Computed values

SrGe2B2O8 (Pnma), (101) surface, ending in 2 O over Sr / r2SCAN / specific surface energy: 0.87 J/m^2
CuScW2O8 (010) (P-1, No. 2), terminated by half a layer of Cu over O / r2SCAN / specific surface energy: 0.52 J/m^2
takedaite (calcium orthoborate), (10-11) surface plane, terminated by O over CaBO / r2SCAN / specific surface energy: 1.31 J/m^2
MoSi (001) (P4/nmm, No. 129), terminated by Si over Mo / r2SCAN / specific surface energy: 2.27 J/m^2
In4AsP3 (100) (P-43m, No. 215), terminated by half a layer of P over 2 In / r²SCAN+rVV10 / specific surface energy: 1.02 J/m^2
Cu2Cr3GeS8 (0001) (R-3m, No. 166), terminated by half a layer of Ge over Cu / r2SCAN / specific surface energy: 0.67 J/m^2
Cd2Sn2SbP3 (001) (C2, No. 5), terminated by half a layer of Sb over Cd / r²SCAN+rVV10 / specific surface energy: 0.68 J/m^2
fcc lead (100), terminated by Pb over Pb / r2SCAN / specific surface energy: 0.31 J/m^2 [measured: Pb (Fm-3m): mean surface energy = 0.62 J/m² (high temperature, near melting point)]
Pd5HgSe (001) (P4/mmm, No. 123), terminated by half a layer of Se over 2 Pd / r2SCAN / specific surface energy: 0.99 J/m^2
alpha-tellurium dioxide (100), terminated by Te over O / r2SCAN / specific surface energy: 0.47 J/m^2
LiScSiO4 (Pnma), (010) surface, ending in half a plane of Li over O / r2SCAN / specific surface energy: 1.12 J/m^2
YPdAl (Pnma), (100) surface, ending in Y over Al / r2SCAN / specific surface energy: 1.46 J/m^2
TaRh2 (100) (Pnma, No. 62), terminated by Rh over Rh and Ta / r2SCAN / specific surface energy: 2.64 J/m^2
C15 EuPt2 (100), terminated by half a layer of Pt over Eu / r2SCAN / specific surface energy: 1.41 J/m^2
AuCu3-type YSn3 (Pm-3m), (111) surface, ending in YSn3 over YSn3 / r2SCAN / specific surface energy: 0.44 J/m^2
Tm2NiSn6 (001) (Cmmm, No. 65), terminated by half a layer of Tm2Sn2 over NiSn4 / r2SCAN / specific surface energy: 1.10 J/m^2